At the PBEsol level, the (001) surface plane of BaCa2Sn (space group #63) (slab thickness = 9.0 Å) shows a calculated band-gap energy of 0.00 eV.